Computed values

| Crystal | Space group | Case | Functional | Remark | Result | experimental value |
|---|---|---|---|---|---|---|
| Al2AsSb | P3m1 | (11-20) surface, 6.3 Å film | HSE06@PBE | - | ionization energy 5.42 eV | - |
| aluminium monoxycarbide (Al2CO) | P-6m2 | (11-20)-oriented surface, thickness t = 8.7 Å | r²SCAN | - | calculated E_g^dir 2.834 eV | - |
| CsGaS2-mC16 | C2/c | (001) surface, 8.3 Å film | vdW-DF-cx | - | ionization energy 5.28 eV | - |
| W2MoTaN4 | P3m1 | (11-20)-oriented surface, thickness t = 7.2 Å | PBE | - | ⟨d_NN⟩ 2.096 angstrom; slab thickness between the outermost nuclei 5.749 angstrom; minimum nearest-neighbour distance 1.997 angstrom | - |
| cubic disilver oxide | Pn-3m | - | optB88-vdW | - | calculated bandgap 0.00 eV | band gap 1.4 eV (direct, approximate) |
| gallium(III) antimonide-I | - | Si substitutional on Ga, 1 in every 16 substituted | PBE+D3(BJ) | doubtful: it includes the strain energy of another functional's geometry | substitution energy 0.96 eV | - |
| Al4PAs3 | Cm | (0 1 0)-oriented surface, thickness t = 6.0 Å | r²SCAN | - | γ_surf 0.87 J/m² | - |
| Ta2NbCN2 | P1 | Hf substitutional on Nb, 1 in every 6 substituted | PBEsol | - | electronic DOS in a window of about ±0.4 eV centered on the Fermi energy 0.263 states/eV per atom | - |
| Al6WO12 | R-3 | - | MACE-MPA-0 (machine-learned potential) | - | K_0 211 GPa | - |
| SnSiO4 | P2_1/c | (0 1 0)-oriented surface, thickness t = 6.8 Å | PBEsol | - | γ_surf 1.12 J/m² | - |
| Pt2GeSi | Pmma | (100) surface, 7.3 Å film | PBEsol | - | ⟨d_NN⟩ 2.462 angstrom; slab thickness between the outermost nuclei 5.166 angstrom; minimum nearest-neighbour distance 2.454 angstrom | - |
| tungsten silicide (WSi2) | - | (0001) film, thickness ~9 Å, Sn replacing the outermost Si atoms | r²SCAN | - | calculated bandgap 0.00 eV | - |